Formula & Space group & Method & Remark & Ratio of electrical conductivity to relaxation time along the highest-conductivity axis at 300 K without doping [×10¹⁸ per Ω m s] & Ratio of electrical conductivity to relaxation time along the highest-conductivity axis at 600 K without doping [×10¹⁸ per Ω m s] & Ratio of electrical conductivity to relaxation time along the highest-conductivity axis at 900 K without doping [×10¹⁸ per Ω m s] & Undoped electrical conductivity over relaxation time along the second principal axis at 300 K [×10¹⁸ per Ω m s] & Undoped electrical conductivity over relaxation time along the second principal axis at 600 K [×10¹⁸ per Ω m s] & Undoped electrical conductivity over relaxation time along the second principal axis at 900 K [×10¹⁸ per Ω m s] \\
\hline
monoclinic ScSeS & C2/m, #12 & r2SCAN+SOC & The undoped crystal's own electrons and holes change the coefficient by 10 μV/K or more up to 10¹⁹ per cm³ at 600 K and up to 10²⁰ at 900 K, and the second set's often at heavier doping and lower temperature too. Those values hang on the gap, and on giving electrons and holes the same relaxation time. r2SCAN usually makes a gap too narrow. HSE06 gives these bands a gap of 0.89 eV & 0.0034 & 0.37 & 2.5 & 0.0033 & 0.25 & 1.3 \\